DFT results

DFT (r2SCAN) gives Cu₁₀Sn₃ in P6₃/m, #176 a modulus of rigidity of 47 GPa and a Young's modulus (Y) of 126 GPa.

r2SCAN+rVV10 predicts that Li₂CuGe in F4̄3m, #216 has an E_f of -0.32 eV/atom.

DFT (PBEsol) predicts that the (-111) surface of CoNi7Si8 in P-1 (no spin) has a work function Φ of 4.69 eV.

DFT (r2SCAN) predicts that Sr5Si2P6 in Pbam has an atomic volume of 25.0 Å^3/atom.

DFT (PBEsol) predicts that Ni₃Pt₄ in R3, #146 has an E_f of -0.05 eV/atom.

DFT (r2SCAN) predicts that Sc₂CuSb₄(001) surface in P4̄m2, #115 has a r²SCAN ΔE_ads(O) of -0.814 eV.

PBE0 gives Zn₄Sn₃MoP₁₆O₄₈ in P1, #1 an atomic volume of 15.0 Å^3/atom.

hybrid DFT (HSE06) predicts that CrV2O5 in C2/c has a calculated band gap of 1.17 eV.

r2SCAN+U predicts that Lu16Cu15NiO48 in P-1 (remark: the magnetic order is undecided) has a magnetic moment per atom of 0.01 μ_B/atom.

r2SCAN+rVV10 gives Y₂OsC₂ in Pnma, #62 an E_f of -0.50 eV/atom.

r2SCAN+rVV10 predicts that Ag2SnSe3 in Cc has a crystal density of 5.93 g/cc, a decomposition energy ΔEd (compound minus competing phases) of 28 meV atom⁻¹ and a cohesive energy per atom of 3.24 eV/atom. In experiments on Ag2SnSe3 (cubic), the density is 7.02 g/cm³ (synthesized at 6.5 GPa and 1000 C).

the study of adsorption in HSE06 (starting from r2SCAN's structures) predicts that TiV₅C₆(131) surface in C2/m, #12 has a H adsorption energy (HSE06) of -0.03 eV, a ΔE_ads(OH) at the HSE06 level of -0.256 eV and a HSE06 adsorption energy of H relative to that of OH of 0.23 eV.

DFT (r2SCAN) predicts that ordered Hf₀.₅Zr₀.₅ in P6̄m2, #187 has a magnetic moment per atom of 0.00 μ_B/atom.

r2SCAN+rVV10 predicts that La10Sb3Te3 in P-62m has a magnetic moment per atom of 0.00 μ_B/atom.

the study of a defect (r2SCAN, against HSE06's band edges) predicts that interstitial Pd in GeSi7 in P-43m has a defect formation energy for a midgap Fermi level, minimized over the allowed atomic chemical potentials of 1.85 eV and a ΔEf of the interstitial (EF at mid-gap, μ of the pure element) of 0.82 eV.

DFT (r2SCAN) gives Cu2InAlSe3S in P1 a lowest E_f (antisite pair) of 0.04 eV.

the study of adsorption in HSE06+D4 (starting from r2SCAN's structures) predicts that Sc₂MoO₆(110) surface in P4₂/mnm, #136 has an energy change on hydrogen adsorption using the HSE06 hybrid functional with Grimme's D4 dispersion of -0.57 eV.

r2SCAN+rVV10 gives Sc₄SbTe₃ in P6₃/mmc, #194 a crystal density of 5.61 g/cc, a decomposition energy ΔEd (compound minus competing phases) of -3 meV atom⁻¹, a cohesive energy per atom of 4.72 eV/atom and a total DOS at the Fermi energy of 0.49 per eV per atom.

DFT (r2SCAN) predicts that PaRu₂Al in Fm3̄m, #225 has a magnetic moment per atom of 0.00 μ_B/atom.

DFT (r2SCAN) predicts that Ni2TiSi in Fm-3m has an atomic volume of 11.8 Å^3/atom.

DFT (r2SCAN) gives ZrVCo(102) surface in Amm2, #38 a γ_surf of 2.37 J/m2.

DFT (r2SCAN) gives ordered Hf₀.₂₅Zr₀.₇₅N in P3̄m1, #164 an E_f of -1.96 eV/atom.

DFT (r2SCAN) gives Pd₃Al₂ in I4/mmm, #139 an atomic volume of 14.3 Å^3/atom.

DD-RSH-CAM with spin-orbit coupling gives Zn₄BeS₅ in I4̄, #82 a calculated band gap of 4.53 eV.